DFT results

r2SCAN+rVV10 gives the band of the rock of CH2 bonded to two C (mixed with the skeletal bend at Ir bonded to four C and two O; Ir-C stretch of CH bonded to two C and Ir; the 5th highest in wavenumber of 5 such; one mode per cell) at the reacting site after the step O-H* + Ir(EtCp)(cod) → O-Ir(cod)* + EtCpH (cod = 1,5-cyclooctadiene) on OH-terminated α-cristobalite SiO2(101) with 4.9 single Si-OH groups per nm² (1.6 nm² cell) (remark: the product may have lower forms; less sure, as it couples to atoms that were held) a relative contribution of the named vibration to the band of 31 %.